Compound; Space group; Method; Remark; Alloy formation enthalpy from the Pm parent compounds Ga3Nb3N8 and Al3Nb3N8 [meV per atom]
AlGa2Nb3N8; Pm; rev-vdW-DF2; -; -0.363
Al2GaNb3N8; Pm; DFT (LDA); doubtful: it includes the strain energy of another functional's geometry; 0.233